Computed values

compound & symmetry & case & functional & remark & mean distance from O to 4 In neighbours (for the defect's O) [Å] & net spin moment [μB] \\
\hline
zinc-blende InP & F-43m & O on P's site, charge 0, Td symmetry & DFT-r2SCAN & may depend on the cell's size and k-points & 2.319 & 1 \\